DFT results

CsMo3Se3 in P63/m by r2SCAN+rVV10, with independent particles => film extinction coefficient at 193 nm 1.90, index of refraction of the film at 193 nm 1.61